First-principles data

Crystal  Space group  Method  Calculated band-gap energy [eV]  lab value
KIn(SeO₃)₂  P-3  HSE06  4.74  -
CaGaSiN₃  Cc  HSE06  4.81  -
K₄GeSi₂Te₆  C2  DD-r2SCANH with spin-orbit coupling  2.47  -
PdGeO₃  Pmma  HSE06  2.80  -
ordered HgI₀.₅Cl₀.₅  I4mm  HSE06+D3  2.57  -
Al₂Te₃  Imm2  HSE06  1.78  Al2Te3 (phase not stated): band gap 2.4 eV
Na₂SrZnSb₂  Pmn2₁  HSE06  0.97  -
CaSnS₂  I4₁/amd  r2SCAN+rVV10  0.77  -
S₃O₈  Cm  an optimally tuned hybrid  8.91  -
ZrSiS₄  C2/m  HSE06  1.90  -
TaOI₂  C2/m  HSE06  1.68  -
Cs₃Rh₆Bi₂As₄  I4mm  r2SCAN  0.00  -